InGaZnO4 quenched into the amorphous state at 270 K ps⁻¹, O atom (bonded to 1 In, 1 Ga and 1 Zn at 1.80 to 2.18 Å), quenched structure 2, no defects / HSE06 on r²SCAN geometries (remark: such values missed their lab check; a learned potential made the glass) / nuclear quadrupole coupling constant C_Q of ¹⁷O 5.00 MHz
the aqueous cleavage of the Si-Si bond of Si(OH)3-SiH3 (a cluster model of silicon) by two HF, 3 further explicit waters, etchant at 1 mol/L, its parts already together, associative path / LC-ωPBE-D3(BJ)/SMD//B3LYP-D4 (remark: this method missed its lab check) / free energy of activation ΔG_act (25 °C, max. rise from reactants or any prior minimum) 100.0 kJ mol⁻¹ / log₁₀(k_TST/s⁻¹) per bond (25 °C, [preassociated etchant] = 1 M) -4.7
a-SiO2 slab with 4.1 surface OH per nm², pyrrole adsorbed, 1.45 nm² periodic slab, gas held at 10 Pa / transition-state theory on rev-vdW-DF2//r²SCAN+rVV10 (remark: not checked against measurements; one patch of a glass that a learned potential made; the reference surface relaxed to a lower form; the slab has a lower form) / log10(θ) at adsorption-desorption equilibrium for the intact molecule, 250 °C, reactions ignored -4.6
the reaction CH3NH* → CH3N* + H* on Ni(111) / rev-vdW-DF2 (remark: not checked against measurements) / ΔrE for separately adsorbed species -0.59 eV
a-InGaO (In:Ga = 3:1), O atom (neighbours In at 2.05 Å (which has 4 O), In at 2.11 Å (6 O), In at 2.13 Å (4 O); 2.97 Å from the defect) at an O vacancy holding one H (charge -1; as H on metal; the missing O was bonded to 2 In and 1 Ga; nearest metals In at 2.0 Å, In at 2.0 Å, In at 3.4 Å, In at 3.4 Å and In at 3.5 Å) / LAK ΔSCF on r²SCAN geometries (remark: not checked against measurements; a learned potential made the glass; metals trap two of the electrons, and in HSE06 such forms are almost never as stable as charge +1; without the cell's charged background, about 0.2 eV higher per unit of positive charge) / O 1s core-level binding energy shift relative to the O average in the defect-free film -0.72 eV
NbC [Fm-3m], (211) surface, 15.6 Å slab, relaxed in the 1×1 cell, a cut that shares one atomic plane's atoms between the two sides, with C outermost on one side and Nb on the other, on the side cut with Nb outermost, for the Nb atom 1.67 Å below the outermost atom / r²SCAN (remark: may depend on the slab's thickness; r2SCAN probably overstates the clean faces' magnetism) / z − z_bulk (z along the outward surface normal) -0.04 Å / displacement parallel to the surface from the ideal bulk site 0.10 Å / Bader charge 1.54 e / shortest Nb-C interatomic distance 2.137 Å
reaction Ru(acac)2(CO)2(g) + 3/2 CH3OH(g) → Ru(s) + Hacac(g) + 3 CH3CHO(g) + 5/2 CO(g), Hacac: acetylacetone (enol), acac: acetylacetonate / ωB97M-V with measured sublimation enthalpies (remark: this method missed its lab check) / enthalpy of reaction at 298 K 2.09 eV
amorphous HfAl2O5, reaction Hf-O + H2O → Hf-OH + H-O of one molecule with one Hf-O bond, at one 2.08 Å bond picked as typical, with the attacked Hf bonded to 7 O, and the leaving O to 1 Al and 3 Hf at angles of 100°, 100° and 115° to the bond / PBE0-D3(BJ) on r²SCAN+rVV10 geometries (remark: the same calculation in r2SCAN+rVV10 missed its lab check on reaction energies; a learned potential made the glass; other bonds change too; the search is unsure in glasses with a metal; the molecule falls apart with no barrier; the attacked bond doesn't fully break) / E(product) − E(empty glass) − E(free molecule) -0.01 eV